{"compound": "Pd4NiAu", "space_group": "P4/mmm", "method": "PBEsol+DMFT", "largest persistent d-electron local moment in the paramagnet [μ_B]": 0.735, "maximum equal-time d-shell moment [μ_B]": 1.074, "quasiparticle mass enhancement": 1.627}
{"compound": "Ni2 O5 S7 Ta4", "space_group": "Amm2", "method": "PBEsol+DMFT", "largest persistent d-electron local moment in the paramagnet [μ_B]": 1.587, "maximum equal-time d-shell moment [μ_B]": 1.743}
{"compound": "Co1 Ge4 Ir3 La4", "space_group": "I4̄2m", "method": "PBEsol+DMFT", "largest persistent d-electron local moment in the paramagnet [μ_B]": 0.725, "maximum equal-time d-shell moment [μ_B]": 1.503, "quasiparticle mass enhancement": 1.716}
{"compound": "C1 Hf1 Sb1 Ti1", "space_group": "P6₃mc", "method": "PBEsol+DMFT", "largest persistent d-electron local moment in the paramagnet [μ_B]": 0.093, "maximum equal-time d-shell moment [μ_B]": 1.582, "quasiparticle mass enhancement": 1.070}
{"compound": "Pt1 Rh2", "space_group": "Immm", "method": "PBEsol+DMFT", "largest persistent d-electron local moment in the paramagnet [μ_B]": 0.164, "maximum equal-time d-shell moment [μ_B]": 1.313, "quasiparticle mass enhancement": 1.193}
{"compound": "Ga2 Ta1 Ti4 V1", "space_group": "I4/mmm", "system": "+2% (001) biaxial strain", "method": "PBEsol+DMFT", "largest persistent d-electron local moment in the paramagnet [μ_B]": 1.437, "maximum equal-time d-shell moment [μ_B]": 2.276, "quasiparticle mass enhancement": 1.771}
{"compound": "TiFeCoSi", "space_group": "F-43m", "system": "+1.5% biaxial strain in the (001) plane", "method": "PBEsol+DMFT", "largest persistent d-electron local moment in the paramagnet [μ_B]": 0.505, "maximum equal-time d-shell moment [μ_B]": 1.699, "quasiparticle mass enhancement": 1.782}
{"compound": "Nb1 S8 W3", "space_group": "R3̄m", "method": "PBEsol+DMFT", "largest persistent d-electron local moment in the paramagnet [μ_B]": 0.096, "maximum equal-time d-shell moment [μ_B]": 1.676, "quasiparticle mass enhancement": 1.011}